HSE run on anticotunnite dilithium oxide(010) slab, film thickness 4.6 Å finished: ionisation energy = 4.72 eV
N12-SX run on tetragonal Cd4ZnTe5(100) slab (space group I-4, tetragonal), film thickness 15.2 Å finished: ionisation energy = 5.43 eV
r²SCAN run on cubic Cs2AgGaCl6(110) slab (space group Fm-3m, cubic), film thickness 10.8 Å finished: ionisation energy = 6.69 eV
r²SCAN run on RbCuCl3 (space group I4/mmm), (100) surface, 13.6 Å film finished: ionisation energy = 6.40 eV
r²SCAN run on trigonal MgZn2N2(10-11) slab (space group P-3m1, trigonal), film thickness 7.7 Å finished: ionisation energy = 4.05 eV
r2SCAN+D3(BJ) run on Cd2SeTe (space group I-42d), (110) surface, 8.9 Å film finished: ionisation energy = 5.75 eV
GGA-PBEsol run on tetragonal KInTe2(100) slab (space group I4/mcm, tetragonal), film thickness 4.3 Å finished: ionisation energy = 5.51 eV
GGA-PBEsol run on orthorhombic Rb2LiVS4(010) slab (space group Fddd, orthorhombic), film thickness 9.8 Å finished: ionisation energy = 5.09 eV
r²SCAN run on MgSb2F8, neutral V_F defect (site 1 of 3) in a sheet, 33-site supercell (remark: doubtful) finished: ionisation energy = 4.49 eV
r²SCAN run on tetragonal MgTl2SiTe4(100) slab (space group I-42m, tetragonal), film thickness 8.3 Å finished: ionisation energy = 5.71 eV
GGA-PBEsol run on orthorhombic Cd4ZnSe2Te3(010) slab (space group Imm2, orthorhombic), film thickness 8.8 Å finished: ionisation energy = 5.32 eV
HSEsol run on trigonal SnHgS2(10-10) slab (space group P-3m1, trigonal), film thickness 12.6 Å finished: ionisation energy = 5.59 eV